Computed values

[ωB97M(2) with measured sublimation enthalpies] reaction Zn(C2H5)2(g) + 1/4 [CuCl]4(g) → Cu(s) + Zn(C2H5)Cl(g) + 1/2 C2H4(g) + 1/2 C2H6(g) (remark: the same calculation in ωB97M-V missed its lab check): reaction enthalpy at 298 K = -0.75 eV
[ωB97M-V with measured sublimation enthalpies] reaction MoCp2Cl2(g) + H2O2(g) → Mo(s) + 5/3 CpH(g) + 5/3 CO(g) + 1/6 O2(g) + 2 HCl(g) (remark: this method missed its lab check): reaction enthalpy at 298 K = -0.44 eV